Calculated properties

When the (11-20) surface plane of Ru<sub>3</sub>RhPt<sub>2</sub> [P3m1] (5.4 Å film) is calculated with HSE03 (remark: doubtful: it includes the strain energy of another functional's geometry), the surface energy is 2.89 J/m².
When the (11-20) surface plane of HfZr<sub>2</sub>TiN<sub>4</sub> [P3m1] (7.7 Å film) is calculated with r2SCAN+SOC (remark: doubtful: it includes the strain energy of another functional's geometry), the surface energy is 2.55 J/m².
When the (110) surface plane of Sc<sub>4</sub>Ru<sub>3</sub>Si [P4/mmm] (6.9 Å film) is calculated with PBEsol, the surface energy is 1.99 J/m².
When the (001) surface plane of TaW<sub>5</sub>Mo<sub>6</sub> [Immm] (13.4 Å film) is calculated with r2SCAN, the surface energy is 3.28 J/m².